Computed values

Compound, Symmetry, System, Functional, Magnetic moment per atom [μ_B/atom]
Ta3FeS6, P6322, -0.5% uniaxial strain along [0001], r²SCAN, 0.10